{"compound": "rutile tin dioxide", "system": "N_O defect, charge +1, spin 1, about Cs symmetry, nucleus: Sn with 6 O at 2.06 to 2.08 Å, 3.6 Å from the atom with the most spin", "method": "HSE06 hybrid DFT", "remark": "this charge is never the stable one; the isotropic part lacks core polarization", "isotropic ¹¹⁹Sn hyperfine coupling constant A_iso [MHz]": 27.4, "axial hyperfine parameter b(¹¹⁹Sn) in A∥ = a + 2b [MHz]": -0.73}